According to DFT (r2SCAN), the Al_{Mg}-Hᵢ complex in MgO (charge state 0) (remark: such values missed their lab check, which had only other elements; the frozen core may make Mg's shifts 10 to 20% too large) has an average change in magnesium 2p binding energy from its perfect-crystal value for 2 atoms 1.8 Å from the defect center (initial-state approximation) of 0.04 eV, a ΔE_B(Mg 2p) w.r.t. perfect bulk (initial-state approx., 1 atom, 2.8 Å from defect center) of -0.07 eV, a ΔE_B(Mg 2p) w.r.t. perfect bulk (initial-state approx., 1 atom, 3.5 Å from defect center) of 0.05 eV, a ΔE_B(Mg 2p) w.r.t. perfect bulk (initial-state approx., 1 atom, 4.5 Å from defect center) of 0.00 eV and a ΔE_B(Mg 2p) w.r.t. perfect bulk (initial-state approx., 1 atom, 5.1 Å from defect center) of -0.31 eV.